DFT results

Within r2SCAN, Ru6Zn5P in Immm is found to have a density of states within about 0.4 eV of the Fermi level of 1.006 states/eV per atom. Within AM05, Al3In3P2N3Sb in Pmm2 is found to have a density of states within about 0.4 eV of the Fermi level of 0.249 states/eV per atom.